Computed values

low cristobalite (SiO₂), (001)-oriented surface, 7.0 Å thick film; r2SCAN+rVV10 (remark: doubtful: it includes the strain energy of another functional's geometry); surface energy σ 2.23 J/m² [experiment: SiO2 (amorphous): mean surface energy 0.26 J/m² (296 K, total surface energy, anhydrous, heat of solution)]
ZnInPS(112̄0) surface in R3m, 16.0 Å thick film; HSE06; surface energy σ 0.51 J/m²
intermetallic HfZn₈(110) surface in I4/mmm, 11.7 Å thick film; MACE-MPA-0 (machine-learned potential); surface energy σ 0.96 J/m²
intermetallic NbRhAl₂(110) surface in P4/mmm, 4.1 Å thick film; r²SCAN; surface energy σ 1.88 J/m²
CoPt2 in I41/amd, (110) surface, 5.4 Å film; MEAM (force field); surface energy σ 2.23 J/m²
IrPtGe₂ (iridium platinum germanide) in P2₁/m, (001)-oriented surface, 12.4 Å thick film; HSE06 (remark: doubtful: it includes the strain energy of another functional's geometry); surface energy σ 1.72 J/m²
intermetallic SrRhZn(010) surface in Pnma, 9.0 Å thick film; r²SCAN; surface energy σ 0.81 J/m²
ordered Mg₀.₄Cd₀.₆Te(100) surface in Imm2, 6.9 Å thick film; MACE-MPA-0 (machine-learned potential); surface energy σ 0.23 J/m²